Formula, Space group, Case, Method, Remark, Result
LiTlS, P4/nmm, "interstitial Tl, in the growth that favours it most", r2SCAN+rVV10 with HSE06 band edges, further charges may be stable, charge-state +1 formation energy (EF at the VB maximum) -0.04 eV; charge-state 0 formation energy (EF at the VB maximum) 1.26 eV; charge-state -1 formation energy (EF at the VB maximum) 2.52 eV
zinc-blende gallium arsenide, -, complex of a S dopant on an As site and a Se dopant on an As site, HSE06, -, E_bind (energy cost of separating the pair) for Fermi level at the valence band maximum -0.28 eV; E_bind (energy cost of separating the pair) for Fermi level in the middle of the gap -0.28 eV
RuMo2Se4, P-1, "P dopant on a Se site, 2i site at (0.37, 0.63, 0.27), under the growth conditions most favorable for the defect", r2SCAN with HSE06 band edges, -, formation energy for EF in the middle of the band gap 1.12 eV
orthorhombic-I ZrO2, Pbca, "O vacancy, site 8c at 0.13 0.71 0.37", r2SCAN with HSE06 band edges, further charges may be stable, double donor level (+/2+) above Ev 3.65 eV; double donor level (+/2+) below Ec 1.73 eV; donor level (0/+) above Ev 4.14 eV; donor level (0/+) below Ec 1.24 eV
CrB-type ThCo(110) surface, -, Th termination above Co, r2SCAN, -, half the trace of the surface stress tensor (tensile positive) 1.5 N/m
Mg6TiO8, Fm-3m, Li on Mg's site, r2SCAN with HSE06 band edges, further charges may be stable, acceptor level (-/0) above Ev 1.27 eV; acceptor level (-/0) below Ec 4.20 eV
La2Pd2Bi(100) surface, P4/mbm, a half layer of Bi termination above Pd, r2SCAN+rVV10, -, electron work function 4.1 eV
wurtzite beryllium oxide, -, O vacancy, HSE06, further charges may be stable, double donor level (+/2+) above Ev 3.99 eV; double donor level (+/2+) below Ec 5.58 eV; donor level (0/+) above Ev 4.10 eV; donor level (0/+) below Ec 5.48 eV; transition level (2-/0) above Ev 8.41 eV; transition level (2-/0) below Ec 1.16 eV
Ir2Al5(10-10) surface, P6_3/mmc, a half layer of Al termination above Al, r2SCAN, -, surface energy 1.6 J m⁻²
V2O5, Cc, "C on O's site, site 4a at 0.39 0.24 0.61", r2SCAN with HSE06 band edges, further charges may be stable, photoluminescence linewidth at 300 K for recombination of a valence-band hole with the defect in charge state +3 0.73 eV
CsHIF7, P-1, "neutral F vacancy, Wyckoff position 2i (0.47, 0.31, 0.66), F-rich limit", r2SCAN, -, E_form 3.4 eV
Cu2HgSiSe2S2, Fmm2, "S on the Se site, under the most favorable growth conditions for the defect", r2SCAN with HSE06 band edges, -, charge-state 0 formation energy (EF at the VB maximum) 0.09 eV
CaAlO(BO3), Ccc2, Si dopant on a B site, HSE06, further charges may be stable, transition level (-/+) above Ev 5.06 eV; transition level (-/+) below Ec 1.53 eV
BaMgAu2Zn2(0001) surface, P-3m1, Ba termination above AuZn, r2SCAN, -, electron work function 2.8 eV
hexagonal lanthanum oxide, -, complex of a N dopant on an O site and an Y dopant on a La site, HSE06, the host may rearrange around N_O–Y_La(+4); the host may rearrange around N_O–Y_La(+3), transition level (3+/4+) above Ev 1.67 eV; transition level (3+/4+) below Ec 3.63 eV
AgCd2AlO4(110) surface, I-42m, "O termination above 2 Cd and, on the other side, AgAlO2 termination above O", r2SCAN, -, surface energy γ̄ (mean of top and bottom surfaces) 1.17 J m⁻²; mean surface stress (fxx + fyy)/2 (tension positive) -0.1 N/m